[r2SCAN+rVV10] Cu(001) on C-ended W2C(110) (ζ-Fe2N structure): work of separation = 2.87 J m⁻², min(W_sep, 2γ_metal) = 2.87 J m⁻², Young's contact angle = 65.2 °, interfacial spacing d = 1.83 Å
[r2SCAN+rVV10] film of Rb2Se(111) on Ca3BN3(110): work of separation = 0.366 J m⁻², smallest cross-interface atomic separation = 2.90 Å, potential step due to the interface dipole = -1.70 eV
[r2SCAN+rVV10] film of Zr(10-10) on CaSO4(001) (remark: this method failed a lab check: work of separation): work of separation = 0.755 J m⁻²
[r2SCAN+rVV10 with HSE06 band edges] Al4CO4(110) covered by AlN(10-10): valence band offset of AlN with respect to Al4CO4 = -0.0760 eV, conduction band offset of AlN with respect to Al4CO4 = 0.360 eV
[r2SCAN+rVV10 with HSE06 band edges] BaSnO3(100) covered by NaBiO3(0001): valence band offset of NaBiO3 with respect to BaSnO3 = -1.85 eV, conduction band offset of NaBiO3 with respect to BaSnO3 = -1.80 eV
[r2SCAN+rVV10] film of Cu(100) on SiGe(110) (remark: this method failed a lab check: work of separation): work of separation = 2.48 J m⁻²
[HSE06 + SOC] GaP/GaAsP (56.25% P) heterojunction grown on GaAs0.5625P0.4375(001): conduction band offset of GaAs0.4375P0.5625 with respect to GaP = 0.244 eV, valence band offset of GaP with respect to GaAs0.4375P0.5625 = -0.150 eV, calculated band gap of GaP = 1.87 eV, calculated band gap of GaAs0.4375P0.5625 = 1.96 eV
[r²SCAN] Np4 Ru7 Sb6 (Im-3m): max. atomic moment = 3.60 μ_B, magnetization = 0.50 T, absolute DOS spin polarization at E_F = 59 %, energetic preference for ferromagnetism over the lowest-lying alternative ordering = 14 meV per magnetic atom
[r2SCAN+rVV10] film of hexagonal La(0001) on Ru(10-11), fit 3: work of separation = 4.00 J m⁻², smallest cross-interface atomic separation = 2.43 Å, ΔΦ (La relative to Ru) = -1.66 eV
[r2SCAN+rVV10] Fm-3m Ni(111) on P-6m2 WC(10-10): work of separation = 5.14 J m⁻², smallest cross-interface atomic separation = 1.96 Å, ΔΦ (Ni relative to WC) = -0.347 eV
[r2SCAN+rVV10] film of cubic TaN(100) on Ti2AlC(0001): work of separation = 4.58 J m⁻², smallest cross-interface atomic separation = 2.01 Å, ΔΦ (TaN relative to Ti2AlC) = -1.74 eV
[r2SCAN+rVV10] film of In(001) on IrO2(100), fit 3: work of separation = 2.37 J m⁻², smallest cross-interface atomic separation = 2.04 Å, ΔΦ (In relative to IrO2) = -2.07 eV
[HSE06 + SOC] GaN/AlGaN (37.5% Al) heterojunction grown on Al0.375Ga0.625N(0001) (remark: this method failed a lab check: barrier for holes): valence band offset of GaN with respect to Al0.375Ga0.625N = 0.328 eV
[r²SCAN] V contact on Cd2SeTe(110): areal energy density of the interface = 0.307 J m⁻²
[a dielectric-dependent hybrid + SOC] KNbO3/LaScO3 on KNbO3(001): valence band offset of KNbO3 with respect to LaScO3 = 0.104 eV, calculated band gap of KNbO3 = 2.89 eV, calculated band gap of LaScO3 = 6.20 eV
[r2SCAN+rVV10] Pm-3n Mo3Ge(111) on P63/mmc Ru(0001): work of separation = 5.03 J m⁻², smallest cross-interface atomic separation = 2.50 Å, ΔΦ (Mo3Ge relative to Ru) = -1.10 eV